compound	case	functional	remark	intensity-weighted average harmonic wavenumber [cm-1]	anharmonic wavenumber estimated from a Morse potential [cm-1]	vibrational wavenumber in the harmonic approximation with hydrogen exchanged for deuterium [cm-1]
α-cristobalite SiO2(101) surface with 4.9 single silanol groups per nm²	band of the symmetric C-H stretch of CH3 bonded to N (4 modes per cell) at the reacting site after the step Hf-O-H* + SiH(NMe2)3 → Hf-O-SiH(NMe2)2* + HNMe2 (earlier: HfCl4 binds at O-H and loses Cl as HCl, then H2O replaces the grafted group's Cl with OH, releasing HCl (three times)), 1.6 nm² cell	r²SCAN+rVV10	such values missed their lab check in r2SCAN+rVV10; the product may have lower forms	2973	2843	2137